First-principles data

Formula, Space group, System, Theory, Remark, Result, observed
arsenic trioxide (As2O3), "Pnn2, no. 34", -, r²SCAN+D4, -, ρ 4.78 g cm⁻³; energy relative to competing phases 169 meV per atom, "As2O3 (arsenolite (cubic), Fd-3m): density 3.865 g/cm³ (298 K)"
Ho2(BF4)3F3, R3c, -, HSE06, 4f levels left out, computed electronic band gap 9.41 eV, -
K2Cu3InS4 (potassium copper indium sulfide), "P4_2/mcm, no. 132", -, PBE, -, magnetic moment 0.00 Bohr magnetons per atom, -
SmMnB2, Pnma, compare: mixture, RPBE, 4f levels left out, RPBE equilibrium volume 12.98 Å³ per atom; formation energy computed using the RPBE functional -0.339 eV per atom, -